According to PET-OMAD-S+D3(BJ) (machine-learned potential), BiSbBr6 (space group R3, no. 146) has a mean atomic volume of 31.4 Å3/atom. According to DFT-PBEsol, a neutral Al vacancy (site 4 of 4) in GaAl7As8 (space group C2/m) (32-atom cell) has a density of states within about 0.4 eV of the Fermi energy of 0.384 states/eV per atom. According to PBE0, Tl2ZnI3Cl (space group P21, no. 4) has a computed band gap Eg of 4.66 eV. According to r²SCAN+SOC, Hf2TiCN2(001) surface (space group I4/mmm, no. 139) (t_film = 13.7 Å) has a density of states within about 0.2 eV of the Fermi energy of 0.276 states/eV per atom.